Calculated properties

* HfTi4N4 (I4/m), (0 0 1) slab, thickness t = 6.3 Å: PBEsol surface energy 1.65 J m-2